{"formula": "Au3HoN20O56(110) slab", "sg": "P-1, no. 2", "xc": "r²SCAN+rVV10", "surface formation energy [J/m^2]": 0.2}
{"formula": "CoSiTi(210) slab", "sg": "Pnma, no. 62", "xc": "DFT-r2SCAN", "surface formation energy [J/m^2]": 2.4}
{"formula": "La2ZnTiO6", "sg": "P21/c", "case": "(010) surface", "xc": "DFT-r2SCAN", "surface formation energy [J/m^2]": 1.1}
{"formula": "In7PtSe20(010) slab", "sg": "P1, no. 1", "xc": "r²SCAN+rVV10", "surface formation energy [J/m^2]": 0.2}
{"formula": "Fe3Mn13(111) slab", "sg": "Amm2, no. 38", "xc": "DFT-r2SCAN", "surface formation energy [J/m^2]": 1.8}
{"formula": "Cd5O6Zn(10-1) slab", "sg": "C2/m, no. 12", "xc": "DFT-r2SCAN", "surface formation energy [J/m^2]": 0.7}
{"formula": "wurtzite-stannite CdGeLi2S4(110) slab", "xc": "r²SCAN+rVV10", "surface formation energy [J/m^2]": 0.5}
{"formula": "AsTeSe", "sg": "C2/m", "case": "(11-2) surface", "xc": "r²SCAN+rVV10", "surface formation energy [J/m^2]": 0.3}
{"formula": "GaTe2Tl(110) slab", "sg": "I4/mcm, no. 140", "xc": "r²SCAN+rVV10", "remark": "may be polar", "surface formation energy [J/m^2]": 0.6}
{"formula": "olivine-type Ca2S4Si(100) slab", "xc": "r²SCAN+rVV10", "surface formation energy [J/m^2]": 0.7}
{"formula": "Cu4Ge4La3(114) slab", "sg": "Immm, no. 71", "xc": "DFT-r2SCAN", "surface formation energy [J/m^2]": 1.1}
{"formula": "CdAl4P4Se", "sg": "R3m", "case": "(11-23) surface", "xc": "r²SCAN+rVV10", "remark": "may be polar", "surface formation energy [J/m^2]": 1.1}
{"formula": "AgCdAlTe3", "sg": "Cm", "case": "(010) surface", "xc": "r²SCAN+rVV10", "surface formation energy [J/m^2]": 0.4}
{"formula": "trirutile CuO6Ta2(100) slab", "xc": "DFT-r2SCAN", "surface formation energy [J/m^2]": 1.1}
{"formula": "Zr4AlN2", "sg": "Cmcm", "case": "(130) surface", "xc": "r²SCAN+rVV10", "surface formation energy [J/m^2]": 1.9}
{"formula": "MgPt2Ti(331) slab", "sg": "Fm-3m, no. 225", "xc": "DFT-r2SCAN", "surface formation energy [J/m^2]": 1.4}
{"formula": "AgAuCl4(100) slab", "sg": "C2/c, no. 15", "xc": "r²SCAN+D4", "surface formation energy [J/m^2]": 0.1}
{"formula": "ordered Bi2Te2.5S0.5(100) slab", "sg": "Cm, no. 8", "xc": "r²SCAN+rVV10", "surface formation energy [J/m^2]": 0.1}
{"formula": "Ba3Nd4O9(20-3) slab", "sg": "Cc, no. 9", "xc": "DFT-r2SCAN", "surface formation energy [J/m^2]": 0.9}
{"formula": "perovskite LaO3Rh(100) slab", "xc": "DFT-r2SCAN", "surface formation energy [J/m^2]": 1.5}
{"formula": "CSbSc2(20-23) slab", "sg": "P6_3/mmc, no. 194", "xc": "DFT-r2SCAN", "surface formation energy [J/m^2]": 1.2}
{"formula": "Ga2MgO4(001) slab", "sg": "P4_122, no. 91", "xc": "DFT-r2SCAN", "remark": "may be polar", "surface formation energy [J/m^2]": 2.2}
{"formula": "scheelite-type CaMoO4(101) slab", "sg": "I4_1/a, no. 88", "xc": "DFT-r2SCAN", "surface formation energy [J/m^2]": 0.7}
{"formula": "HfRhGa", "sg": "Pnma", "case": "(210) surface", "xc": "DFT-r2SCAN", "surface formation energy [J/m^2]": 1.6}